Calculated properties

| crystal | system | method | remark | Zn 2p3/2 relative binding energy (substrate line set to zero) [eV] | initial-state part of BE(Zn 2p3/2) − BE(substrate Zn 2p3/2) [eV] | final-state contribution to the Zn 2p3/2 core-level shift relative to the substrate peak [eV] |
|---|---|---|---|---|---|---|
| clean (10-10) surface of wurtzite ZnO | surface Zn atom (bonded to 2 O, and to N of the adsorbate; 0.2 Å above the adsorbate-free surface's top heavy atom) beside the adsorbed product of the step Hf(NMe2)4 → Hf(NMe2)3* + NMe2*, coverage 0.75 × 10¹⁴ cm⁻² | r2SCAN ΔSCF on r2SCAN+rVV10 geometries | its lab check passed, but had no case like this; the product may have lower forms | 0.35 | 0.51 | -0.16 |
| a-InGaZnO4 (6.9 OH/nm²) | surface Zn atom (bonded to 5 O; 2.5 Å below the adsorbate-free surface's top heavy atom) beside reacted AlMe3 (split into C2H6Al (on O) and CH3 (on Ga)), coverage 0.86 × 10¹⁴ cm⁻² | r2SCAN ΔSCF on r2SCAN+rVV10 geometries | its lab check passed, but had no case like this; one small patch, and a learned potential made the glass; the surface is metastable, as it has a lower form; other products may be lower | 0.07 | -0.17 | 0.24 |